Computed values

HgBeGeTe4 (space group I-4); r2SCAN0; mean atomic volume 30.1 Å^3/atom